DFT results

Compound, Symmetry, Method, D_calc [g cm⁻³]
Mn2Ti2F15, "P21, #4", r2SCAN+U+rVV10, 2.89